{"compound": "Li₂LaBiSe₄", "space_group": "P2/m", "system": "Sb_Se defect (next to 2 Bi, 1 La and 3 Li), 1 in 16", "method": "DFT (r2SCAN)", "a-axis lattice constant [Å]": 7.172, "b [Å]": 4.206, "c-axis length [Å]": 7.446, "mean dopant–neighbour distance over the 6 closest atoms [Å]": 3.129, "volumetric strain based on volume per atom [%]": 2.152}
{"compound": "MgMnHfSe4", "space_group": "Imma", "system": "Ag substituting for Mn, 1 in 4", "method": "DFT (r2SCAN)", "a-axis lattice constant [Å]": 7.718, "b [Å]": 7.793, "c-axis length [Å]": 11.49, "mean dopant–neighbour distance over the 6 closest atoms [Å]": 2.826, "volumetric strain based on volume per atom [%]": 0.346}
{"compound": "YPd₉In₂", "space_group": "P4/mmm", "system": "Ag_Pd defect (site 4 of 4), 1 in 18", "method": "DFT (r2SCAN)", "a-axis lattice constant [Å]": 4.037, "c-axis length [Å]": 12.15, "mean dopant–neighbour distance over the 12 closest atoms [Å]": 2.885, "volumetric strain based on volume per atom [%]": 0.632}
{"compound": "Ga₆Sn", "space_group": "P4/nbm", "method": "DFT (r2SCAN)", "a-axis lattice constant [Å]": 5.832, "c-axis length [Å]": 8.063, "density ρ [g/cc]": 6.504, "average nearest-neighbor distance ⟨dNN⟩ [Å]": 2.698, "minimum nearest-neighbour distance [Å]": 2.550}
{"compound": "CdSnCl6", "space_group": "R-3", "method": "hybrid DFT (HSE06)", "a-axis lattice constant [Å]": 6.378, "c-axis length [Å]": 17.39, "density ρ [g/cc]": 3.608, "average nearest-neighbor distance ⟨dNN⟩ [Å]": 2.477, "minimum nearest-neighbour distance [Å]": 2.450}
{"compound": "In15NiSe16", "space_group": "P3m1", "method": "r2SCAN+rVV10", "a-axis lattice constant [Å]": 8.041, "c-axis length [Å]": 16.47}
{"compound": "Ti₃Cu₄", "space_group": "I4/mmm", "system": "W_Ti defect (10-fold site), 1 in 15", "method": "DFT (r2SCAN)", "a-axis lattice constant [Å]": 3.105, "c-axis length [Å]": 19.83, "mean dopant–neighbour distance over the 10 closest atoms [Å]": 2.635, "volumetric strain based on volume per atom [%]": -0.345}
{"compound": "CaNi₄O₈", "space_group": "R3̄m", "method": "DFT (PBEsol)", "a-axis lattice constant [Å]": 5.653, "c-axis length [Å]": 16.48}
{"compound": "Mg2Fe3P", "space_group": "R-3m", "system": "In substituting for Mg, 25% In", "method": "DFT (PBEsol)", "remark": "not the ground state", "a-axis lattice constant [Å]": 4.932, "c-axis length [Å]": 11.04, "mean dopant–neighbour distance over the 16 closest atoms [Å]": 2.843, "volumetric strain based on volume per atom [%]": 1.457}
{"compound": "Nb₁₂InSb₃", "space_group": "Pmmm", "method": "DFT (r2SCAN)", "a-axis lattice constant [Å]": 5.295, "b [Å]": 5.300, "c-axis length [Å]": 10.55}
{"compound": "thortveitite-type scandium pyrogermanate", "space_group": "C2/m", "system": "Be_Ge defect, 1 in 6", "method": "DFT (PBEsol)", "a-axis lattice constant [Å]": 6.449, "b [Å]": 8.673, "c-axis length [Å]": 4.932, "mean dopant–neighbour distance over the 4 closest atoms [Å]": 1.620, "volumetric strain based on volume per atom [%]": -1.513}
{"compound": "Ag3AsS4", "space_group": "Pmn21", "system": "Cu substituting for As, 1 in 4", "method": "DFT (r2SCAN)", "a-axis lattice constant [Å]": 7.822, "b [Å]": 6.834, "c-axis length [Å]": 6.671, "mean dopant–neighbour distance over the 4 closest atoms [Å]": 2.203, "volumetric strain based on volume per atom [%]": -1.431}
{"compound": "CdZn₂Te₃", "space_group": "Cc", "method": "DFT (r2SCAN)", "a-axis lattice constant [Å]": 7.659, "b [Å]": 13.30, "c-axis length [Å]": 7.643}
{"compound": "Ba₃In₂P₄", "space_group": "C2/c", "system": "Cd_In defect, 1 in 8", "method": "DFT (r2SCAN)", "a-axis lattice constant [Å]": 14.09, "b [Å]": 10.94, "c-axis length [Å]": 7.093, "mean dopant–neighbour distance over the 4 closest atoms [Å]": 2.656, "volumetric strain based on volume per atom [%]": -0.143}
{"compound": "MoAs₂ (molybdenum diarsenide)", "space_group": "C2/m", "system": "Al_Mo defect, 1 in 12", "method": "DFT (r2SCAN)", "a-axis lattice constant [Å]": 9.124, "b [Å]": 3.360, "c-axis length [Å]": 7.702, "mean dopant–neighbour distance over the 11 closest atoms [Å]": 2.853, "volumetric strain based on volume per atom [%]": 0.864}
{"compound": "CsLaPbF₆", "space_group": "P3", "method": "hybrid DFT (HSE06)", "a-axis lattice constant [Å]": 6.878, "c-axis length [Å]": 3.848}